Task: estimate the HSE result for the (10-10) surface of GaBiTe2 [R-3m] (6.3 Å film).
Answer: calculated band gap 0.0 eV

Task: estimate the HSE result for Ba2 Li3 N4 Nb1 [C2/c, monoclinic].
Answer: calculated band gap 3.5 eV

Q: What does HSE give for the (101) surface of Zr4NiCu [P4/mcc] (4.0 Å film)?
A: The calculated band gap is 0.0 eV.

Task: estimate the HSE result for Co1 Cu5 Pt4 [P-1, triclinic].
Answer: calculated band gap 0.0 eV

Task: estimate the TASK result for As1 Ir1 Te1 [Pca2_1, orthorhombic].
Answer: calculated band gap 1.2 eV

Q: What does HSE give for ordered Ga0.4Al0.6 [R-3m, rhombohedral]?
A: The calculated band gap is 0.0 eV.

Task: estimate the r²SCAN+SOC result for the (100) facet of Ba1 Mg5 Pt2 [Immm, orthorhombic] (10.8 Å slab).
Answer: calculated band gap 0.0 eV

Q: What does r²SCAN give for Au2 Cu2 Ni5 [Immm, orthorhombic]?
A: The calculated band gap is 0.0 eV.

Task: estimate the r²SCAN result for the (10-11) facet of Hf1 Ni6 Si6 [P6/mmm, hexagonal] (7.4 Å slab).
Answer: calculated band gap 0.0 eV

Task: estimate the GGA-PBEsol result for the (010) facet of Co3 Ni1 Pd1 [Cmcm, orthorhombic] (11.2 Å slab).
Answer: calculated band gap 0.0 eV

Task: estimate the HSE result for the (001) facet of Ni1 O3 Si1 [C2/c, monoclinic] (9.7 Å slab) (remark: doubtful: the cells may differ in a second way, such as a distortion that only some of them made, so their differences needn't come from the stated change).
Answer: calculated band gap 3.5 eV

Q: What does HSE give for ordered Sn0.5Ge1.5O3 [R3, rhombohedral]?
A: The calculated band gap is 3.9 eV.